Computed values

Task: estimate the PBEsol+D3(BJ) result for WCaRaBaO$_6$ (space group F-43m).
Answer: E$_{form}$ -2.95 eV per atom

Q: What does DFT-PBEsol give for Ga2AlP2As (space group I-4m2)?
A: The E$_{form}$ is -0.42 eV per atom.